Computed values

Within BEEF-vdW on rev-vdW-DF2 geometries, an ordered monolayer of the thiol C2H6S (R-SH → RS* + ½ H2, R = ethyl) on bare Al(111) substrate (remark: not checked against measurements; a thicker slab binds a little more weakly; a small difference, which magnifies errors) is found to have a differential reaction energy per molecule from 3.63 to 4.15 molecules/nm² (negative = favorable) of -0.8 eV and a differential reaction energy per molecule from 4.15 to 4.84 molecules/nm² (negative = favorable) of -1.0 eV.